crystal & space group & method & magnetic moment [μB per atom] \\
\hline
barium gallate (BaGa2O4) & Cm & hybrid DFT (HSE06) & 0.00 \\
AgCs2I5 & Pm & r²SCAN+rVV10 & 0.00 \\